DFT results

Q: What does DFT (PBEsol) give for monoclinic O2 Sr1 [C2/c, no. 15] (-2.25% biaxial strain in the (001) plane)?
A: The energy relative to the unstrained structure is 7.087 meV/atom and the mean in-plane stress σ∥ (positive = tensile) is -3.247 GPa.

Q: What does GAM give for tetragonal Mg1 Se1 [P42/mnm, no. 136] (+1.6% biaxial strain in the (100) plane, other dimensions held)?
A: The energy relative to the unstrained structure is 3.959 meV/atom and the mean in-plane stress σ∥ (positive = tensile) is 1.391 GPa.

Task: estimate the r2SCAN meta-GGA result for trigonal ordered In0.5Ga0.5As0.75Sb0.25 [P3m1, no. 156] (+1.6% uniaxial strain along [1-100]).
Answer: energy relative to the unstrained structure 1.549 meV/atom and uniaxial tensile stress (negative in compression) 1.225 GPa

Task: estimate the CHGNet 0.3.0 (machine-learned potential) result for cooperite (PtS) (-0.5% uniaxial strain along [100]).
Answer: energy relative to the unstrained structure 0.062 meV/atom and uniaxial tensile stress (negative in compression) -0.141 GPa

Task: estimate the PET-OMAD-S (machine-learned potential) result for In2Ga2PAs3 [P3m1] (+2.4% uniaxial strain along [0001]).
Answer: energy relative to the unstrained structure 5.059 meV/atom and uniaxial tensile stress (negative in compression) 2.681 GPa

Task: estimate the BLYP result for tetragonal Cs2 F4 Sr1 [I4/mmm, no. 139] (-0.5% biaxial strain in the (001) plane).
Answer: energy relative to the unstrained structure 0.243 meV/atom and mean in-plane stress σ∥ (positive = tensile) -0.288 GPa

Q: What does HSE06 hybrid DFT give for rhombohedral As2 In5 N1 P2 [R3m, no. 160] (-2.4% biaxial strain in the (0001) plane)?
A: The energy relative to the unstrained structure is 12.43 meV/atom and the mean in-plane stress σ∥ (positive = tensile) is -3.436 GPa.

Task: estimate the PET-OMat-S (machine-learned potential) result for orthorhombic Cu2 Ga1 Ni2 Zr1 [Imm2, no. 44] (-1% biaxial strain in the (001) plane).
Answer: energy relative to the unstrained structure 1.406 meV/atom and mean in-plane stress σ∥ (positive = tensile) -1.723 GPa